We ran r2SCAN+rVV10 on amorphous silicon barium yttrium oxynitride (Si$_{0.73}$Ba$_{0.21}$Y$_{0.06}$O$_{0.542}$N$_{0.812}$) (remark: a learned potential made the glass) and found that its optical dielectric constant is 3.54 and its static permittivity ε$_{s}$ is 10.1.